{"compound": "S2SeZn3(010) surface", "space_group": "Imm2, no. 44", "system": "17.3-Å-thick slab", "method": "optB88-vdW", "ionization potential [eV]": 5.95}
{"compound": "Li2MgPb", "space_group": "Fm-3m, no. 225", "system": "V_Mg^×, 32-atom simulation cell", "method": "PBEsol+D3(BJ)", "remark": "doubtful", "density of states within about 0.4 eV of the Fermi level [states/eV per atom]": 0.264}
{"compound": "GeSb2Se2Te2", "space_group": "R3m, no. 160", "system": "two-dimensional structure, 1 monolayer", "method": "rev-vdW-DF2", "remark": "doubtful", "electron affinity [eV]": 4.27}
{"compound": "BS4V(100) surface", "space_group": "I-4, no. 82", "system": "10.1-Å-thick slab", "method": "DFT-PBE", "electron affinity [eV]": 5.13}
{"compound": "S3SeSn2", "space_group": "Imm2, no. 44", "system": "Li_i^×, 24-atom cell, chemical potentials of the pure elements", "method": "PBE+D3", "remark": "doubtful: it includes the strain energy of another functional's geometry", "defect formation energy [eV]": -1.83}
{"compound": "Mg2O3Zn", "space_group": "P21/m, no. 11", "system": "V_O^× (next to 3 Mg and 3 Zn), 24-atom cell, chemical potentials of the pure elements", "method": "DFT-PBEsol", "defect formation energy [eV]": 5.07}
{"compound": "cadmium fluoride (CdF2)", "system": "(111)-oriented slab, roughly 10 Å in thickness, outermost F sites occupied by H", "method": "DFT-PBE", "computed smallest direct gap [eV]": 2.382}
{"compound": "LiPO2H2", "space_group": "C2/m", "system": "sheet, 1 layer", "method": "HSE06@PBE", "electron affinity [eV]": 0.68}